bare C54-TiSi2(001), O atom (bonded to 2 Si and Ti of the surface) of reacted Mo(CO)6 (split into C6MoO5 (on Si and Ti) and O (on Si and Ti)), coverage 0.64 per nm²
functional: r2SCAN on r2SCAN+rVV10 geometries
remark: the thin slab distorts; the surface is metastable, as it has a lower form; other products may be lower
Bader charge of O (ground state): -1.63 e
Bader charge of O (with the core hole, counting its charge): -1.02 e
adsorbate's gain of Bader electrons with the core hole (which overstates the charge transfer): 0.43

β-Ga2O3 (No. 12), As dopant on a Ga site, 6-coordinate Ga site, mean Ga–O bond length 2.00 Å, spin-only moments 1 μB (charge +1) and 0 μB (charge 0), charge +1 in a higher-lying local minimum
functional: HISS
remark: one charge is never the lowest (negative U); the host also self-traps holes; such values missed their lab check
emission width at 0 K (hole capture at charge 0): 0.54 eV

Si0.5Ge0.5(100) with OH and H coadsorbed at the Si and Ge sites, respectively, of every dimer, on alternate sides of the row, Al atom (in C4H10Al; bonded to 2 C, and to O of the surface) of reacted AlEt3 (split into C4H11AlO (with OH from the slab, with no bond to the surface) and C2H5 (on Si)), adsorbed at an areal density of 0.82/nm²
functional: PBEsol ΔSCF on r2SCAN+rVV10 geometries
remark: its lab check passed, but had no case like this; one random arrangement of the alloy; its calibration, in a metal, may not carry over; other products may be lower
core-level Al 2p3/2 binding energy (from the vacuum level of the adsorbate-free surface, calibrated to one measured line): 78.34 eV

InN(0001)-(2×2)-In_ad, clean surface, reaction SiH2Cl2(g) → SiH2Cl* + Cl* (dissociative adsorption; SiH2Cl goes to the In adatom and Cl to the In rest atom) at an adatom and the nearest rest atom (bare In and bare In), surface supercell of 1.30 nm²
functional: HSE06-D3(BJ)//r2SCAN+rVV10
remark: r2SCAN+rVV10 missed its lab check on barriers; a lower path may exist; the path was followed in a higher electronic state
activation barrier (from the adsorbed state): 0.53 eV
transition-state energy (relative to the separated reactants): -0.24 eV
overall barrier (largest rise from any state to a later one): 0.53 eV

gaseous ZnEt2(NHMe2), name: (dimethylamine)diethylzinc
functional: binary-encounter-Bethe (BEB) theory on Hartree-Fock orbitals with an ωB97M-V threshold
remark: this method missed its lab check
peak total electron-impact ionization cross section: 22.4 Å²

boron-doped amorphous silica (4 B per 15 Si, Si30B8O72 supercell), reaction Si-O + HCl → Si-Cl + H-O of one molecule with one Si-O bond, a single typical 1.62 Å bond between the attacked Si (bound to 4 O) and the leaving O (bound to 2 Si, bond angle 151°)
functional: rev-vdW-DF2 on r2SCAN+rVV10 geometries
remark: the same calculation in r2SCAN+rVV10 missed its lab check on reaction energies; the glass is a bond-switching model
reaction energy (from the free gas and the empty glass, negative if favourable): 1.12 eV

AlN, complex formed by a Sc dopant on an Al site and an Al monovacancy, M_tot = 3 μ_B at q = 0, M_tot = 2 μ_B at q = -1
functional: DD-r2SCAN
remark: the spin is unsure; such values missed their lab check
relaxation energy (charge 0, from the geometry of charge -1): 0.69 eV
Huang Rhys factor (charge 0, from the geometry of charge -1): 14
effective phonon energy (charge 0, along the 0/-1 configuration coordinate): 41 meV
relaxation energy (charge -1, from the geometry of charge 0): 0.84 eV
Huang Rhys factor (charge -1, from the geometry of charge 0): 17
effective phonon energy (charge -1, along the 0/-1 configuration coordinate): 42 meV

amorphous oxide of In and Zn in the atomic ratio 2:1, O atom (bonded to 3 In and 1 Zn at 2.13 to 2.23 Å), quenched sample no. 8, free of defects
functional: HSE06 on r2SCAN geometries
remark: such values missed their lab check; a learned potential made the glass
quadrupole coupling C_Q of ¹⁷O: -1.74 MHz

interstitial O near the interface of Al2O3 on cation-terminated In0.5Ga0.5As(001), 0.7 Å into the In0.5Ga0.5As from interface 2, the lower cation-terminated (001) face of In0.5Ga0.5As against Al2O3, bonded to 1 Al + 1 Ga + 1 In at charge 0, bonded to 1 Al + 1 Ga at charge -2
functional: HISS
remark: one site in one model; one charge is only metastable; the defect moves or rebonds away from this site; not converged with the cell's size; the same calculation in HSE06 missed its lab check
transition level above valence band of In0.5Ga0.5As (0/-2): 0.89 eV

HfCp(NMe2)3 adsorbed on hydroxylated bixbyite In2O3(111), with 3.4 bridging OH per nm², coverage 0.56 per nm², intact
functional: ωB97M-V//r2SCAN+rVV10
remark: not checked against measurements; a bond of the surface opens
adsorption energy (negative if bound): -1.60 eV

hydroxylated hexagonal La2O3(0001), with 10.0 OH per nm², etch step *La + *OH + HF(g) → *La-F + H2O(g) (HF turning OH into H2O), in-plane cell area of 1.20 nm²
functional: r2SCAN+rVV10
remark: the saddle covers only a later part of the step; the surface has many forms, and lower ones may exist; the surface is metastable, as it has a lower form
La-F distance at the transition state (a bond that the reaction forms): 2.94 Å
O-H distance at the transition state (a bond that the reaction forms): 0.99 Å
F-H distance at the transition state (a bond that the reaction breaks): 1.58 Å
O-La distance at the transition state (a bond that the reaction breaks, shorter of two): 2.66 Å
O-La distance at the transition state (a bond that the reaction breaks, longer of two): 3.90 Å

wurtzite ZnO doped with 25% Co on the cation sites, fully relaxed, single Zn36Co12O48 SQS, single domain
functional: HSE06
remark: not checked against measurements; an electronic state is unsure
piezoelectric constant e33: 1.08 C/m²
piezoelectric constant e31: -0.51 C/m²
piezoelectric constant e15: -0.40 C/m²
piezoelectric constant e31,f of a clamped film: -1.05 C/m²

reaction Ta(N(CH3)2)5* + H* → Ta(N(CH3)2)4* + HN(CH3)2* on N-terminated ε-TaN(10-11)
functional: r2SCAN+rVV10//rev-vdW-DF2
remark: this method puts whole depositions too far uphill
reaction energy (each species adsorbed separately): -1.60 eV

hexagonal MoP (No. 187), WC prototype, fully relaxed shear in the (0001)[2-1-10] slip system
functional: r²SCAN
remark: past the first instability in r2SCAN
stiffness of the softest long-wavelength acoustic wave (at 24.5% shear strain): -90.0 GPa

monoclinic ZrO2 (No. 14), Pt dopant on a Zr site, M_tot = 0 μ_B at q = 0, M_tot = 1 μ_B at q = -1
functional: HSE06
remark: one charge is never the lowest (negative U)
transition level above valence band (0/-1): 3.34 eV
transition level below conduction band (0/-1): 1.95 eV

S_Si at the coincidence-site-lattice interface between Si-terminated NiSi2(111) and N-terminated TiN(111), one solute atom per 0.88 nm², with TiN strained -2.8% and -2.8% to fit a 7:12 surface-cell match at 10.9° rotation
functional: r²SCAN
remark: this method missed its lab check; an idealized interface, with no sites tried inside the TiN; the fracture surfaces are metastable; the conductor would break within itself first
Rice-Wang change in the work of separation per solute atom (negative if embrittling) (solute on the NiSi2 fracture surface): -1.87 eV
change in the work of separation per area (solute on the NiSi2 fracture surface): -0.34 J/m²